DFT results

| Crystal | Space group | Case | Method | Surface energy per unit area [J m⁻²] |
|---|---|---|---|---|
| Bi₂SrB₄O₁₀ | P1̄, no. 2 | (010) face, top layer a half-occupied layer of O, then B | r²SCAN | 0.55 |